First-principles data

1. carbon (No. 227), Si interstitial, charge q = 0, 2S = 2: HSE06 (partly with r2SCAN force constants) + T-matrix (remark: not checked against measurements; leaves out scattering by the defect's spin or reorientation; from a small supercell, whose images affect the defect strongly) lowest resonant phonon-scattering frequency (sharp or broad, from the scattering phase shifts) 8.2 THz
2. indium gallium zinc oxide (No. 160), Sn dopant on an In site, ordered cell, defect charge +1: PBEsol (partly with r2SCAN force constants) + T-matrix (remark: not checked against measurements; the defect's scattering is probably a little low; a charged defect's resonance can depend on the cell's size; the real, disordered material conducts heat much less well) lowest resonant phonon-scattering frequency (sharp or broad, from the scattering phase shifts) 3.0 THz
3. MgO (Fm-3m), interstitial Al, charge +1: PBEsol (partly with r2SCAN force constants) + T-matrix (remark: not checked against measurements; the defect's scattering is probably a little low; a charged defect's resonance can depend on the cell's size) lowest resonant phonon-scattering frequency (sharp or broad, from the scattering phase shifts) 3.9 THz
4. 3C-SiC (F-43m), Sc on C's site, charge +3, Sc relaxed off the site, like an interstitial beside a vacancy: r2SCAN + T-matrix (remark: not checked against measurements; the defect's scattering is probably a little low; a charged defect's resonance can depend on the cell's size; rough, as an atom is too loosely held to be harmonic) lowest resonant phonon-scattering frequency (sharp or broad, from the scattering phase shifts) 1.6 THz
5. c-boron nitride, P dopant on a B site, q = +1, 1 unpaired spin: r2SCAN + T-matrix (remark: not checked against measurements; the defect's scattering is probably a little low; a charged defect's resonance can depend on the cell's size; leaves out scattering by the defect's spin or reorientation) lowest resonant phonon-scattering frequency (sharp or broad, from the scattering phase shifts) 13 THz
6. alpha-alumina, Fe interstitial, q = +3, 1 unpaired spin: r2SCAN + T-matrix (remark: not checked against measurements; the defect's scattering is probably a little low; a charged defect's resonance can depend on the cell's size; leaves out scattering by the defect's spin or reorientation) lowest resonant phonon-scattering frequency (sharp or broad, from the scattering phase shifts) 6.2 THz
7. aluminum nitride, Ru dopant on an Al site, -2 charge state with 3 unpaired e⁻: PBEsol (partly with r2SCAN force constants) + T-matrix (remark: not checked against measurements; the defect's scattering is probably a little low; a charged defect's resonance can depend on the cell's size; leaves out scattering by the defect's spin or reorientation) lowest resonant phonon-scattering frequency (sharp or broad, from the scattering phase shifts) 2.7 THz